Calculations on TaPb7Se2 (P3m1) with r2SCAN+rVV10 yield a net transport spin polarization along the majority-spin direction of 0.0 %, a square root of the Fermi-surface average of v_F² of 8.24 10⁵ m/s, an ω_p,min over all directions of 3.82 eV, a resistivity scaling figure of merit ρ_0 × λ of 14.1 10⁻¹⁶ Ω m², a ρ_0λ along the optimal transport axis of 11.0 10⁻¹⁶ Ω m² and a ρ_0λ along the worst transport axis of 32.7 10⁻¹⁶ Ω m².
With GGA-PBEsol, we obtain for LiGe (P4/mmm, #123) a net magnetic moment μ of 0.0 Bohr magnetons per atom.